DFT results

* monoclinic Al2N4ScY (space group C2/m, No. 12): r2SCAN+D3(BJ)-ATM lowest zone-centre optic mode frequency (negative when imaginary) 191.4 cm-1, mean clamped-ion dielectric constant 7.157, static refractive index n(0) averaged over directions 2.675
* MoAs (space group P4/nmm), on the lattice of MoSi: HSE06 hybrid DFT lowest zone-centre optic mode frequency (negative when imaginary) 170.6 cm-1
* rhombohedral At2KNaO6 (space group R3, No. 146): DFT-LDA (remark: doubtful: it includes the strain energy of another functional's geometry) ΔHf -1.31 eV per atom
* monoclinic Ba2LaO6Ta (space group C2/m, No. 12): GGA-PBEsol ε(0) 40.1 [expt.: Ba(La0.5Ta0.5)O3 (alloy): static permittivity 37 (ceramic, microwave frequency)]
* Ag2SiTeO6 (space group R3): HSE06 hybrid DFT average volume per atom 12.4 Å³ per atom
* rhombohedral AsBaBrSr (space group R3m, No. 160): vdW-DF lowest zone-centre optic mode frequency (negative when imaginary) 54.14 cm-1
* trigonal CdMgS3Zn (space group P3m1, No. 156): HSEsol calculated bandgap 2.71 eV
* IrRu (space group R-3m): PBEsol+DMFT maximum long-time d-shell magnetic moment in the paramagnetic phase 0.115 μB, largest instantaneous d-shell magnetic moment 1.587 μB, effective mass enhancement 1.128